DFT results

wurtzite GaN (P63mc), -1.5% biaxial strain in the (0001) plane
functional: HSE06@PBE
calculated direct band gap: 3.302 eV
experiment: unstrained GaN (P63mc): band gap 3.39 eV (bulk)

B3 BeTe, (110) biaxial strain, ε = +2.4%
functional: HSEsol
calculated direct band gap: 3.970 eV
experiment: unstrained BeTe (F-43m): smallest direct gap 4.2 eV